1. LiAlPo2 (P-4m2): the Wannier-Mott model (on r2SCAN's masses and permittivity) Wannier-Mott exciton radius 44.8 Å, excitonic binding energy E_B from the Mott–Wannier model 0.023 eV
2. Ba4BeO3Te2 (P6_3/mmc): r2SCAN with independent particles and HSE06's gap, at 589 nm birefringence at 589 nm (if below the direct band gap) 0.005, index of refraction at λ = 589 nm (if hν is below the direct bandgap) 2.23
3. ScNiP (F-43m): r²SCAN calculated Kane energy at the minimum direct band gap 1.37 eV, calculated absorption onset relative to the band gap 0.73 eV
4. NaNbO2F2 (Pc): at 0 K, r2SCAN+rVV10 largest linear electro-optic coefficient at constant strain 58.09 pm/V, largest n³r at constant strain 426.2 pm/V, maximum clamped electro-optic figure of merit n³r/ε (ε along the field) 17.89 pm/V
5. Mg5ScAl7Si5N18 (P1): r²SCAN energy relative to the most stable decomposition products 30 meV/atom
6. Na2AuP (Cmcm): r²SCAN electronic contribution to the dielectric constant 10.43, min. optical phonon freq. 46 cm^-1, maximum zone-center phonon frequency with LO-TO splitting 344 cm^-1, frequency of Na vibrating in phase with its periodic images 147 cm^-1
7. Ca3LuPd4 (Im-3m): r2SCAN, Reuss's bound at 300 K bulk modulus (Reuss bound) at 300 K calculated with r²SCAN 67.2 GPa
8. Cs2K4WO6 (P-3m1): r²SCAN net magnetization 0.00 Bohr magnetons per atom
9. CaLaO(BO3) (Pmm2): r²SCAN ΔE_f -3.00 eV/atom
10. K2NaBP2 (C2/m): DD-r2SCANH calculated band gap 3.35 eV
11. Sr2NiTiO6 (Fm-3m): r2SCAN+rVV10 calculated band gap 0.59 eV
12. LiSi8 (R3m): r²SCAN energy relative to the most stable decomposition products 101 meV/atom, cohesive energy (E_coh) 4.27 eV/atom, density of states at the Fermi level 0.24 per eV per atom
13. LuRhPdGe2 (I-4m2): r²SCAN volume per atom 17.3 Å³/atom
14. ZnCN2 (R3m): r2SCAN, static, by perturbation theory static Kurtz–Perry effective NLO coefficient d_KP 2.54 pm/V, maximum static SHG coefficient for parallel polarizations 4.69 pm/V
15. La (R-3m): isotropic Eliashberg theory in PBEsol isotropic Migdal–Eliashberg critical temperature 8.1 K; vs experiment: La (phase not stated): superconducting temperature 6 K (one of two values listed)
16. Cs2MnCrBr6 (I4/mmm): r2SCAN+U+rVV10 maximum magnetic moment on an individual atom 4.50 Bohr magnetons, magnetisation μ_0M 0.34 T, energy by which FM order is favored over the best competing order 5 meV per magnetic atom